We ran r2SCAN+rVV10 on r2SCAN geometries on the recoil ejection of SiCl from the surface of Si(100)-(2×1), with one Cl on each dimer atom (kick 25° from the outward normal at a random open azimuth to the group SiCl as a whole, which has 3 Si-Si bonds to the surface and whose Si lies 1.94 Å below the highest atom, 1.18 nm² cell at 0 K) (remark: the same calculation in r2SCAN missed its lab check on differences between elements' cohesive energies) and found that its frozen-atom removal energy (to take neutral SiCl far away with every atom frozen) is 6.50 eV.
We ran HSE06 on r2SCAN geometries on the recoil ejection of O from the surface of amorphous HfO2 (bare surface) (O atom 2.20 Å below the topmost atom, with 4 O-Hf bonds to the surface, recoil along the outward surface normal, 1.19 nm² cell, 0 K) (remark: not checked against measurements; a learned potential made the glass) and found that its frozen-atom removal energy (to take neutral O far away with every atom frozen) is 9.06 eV.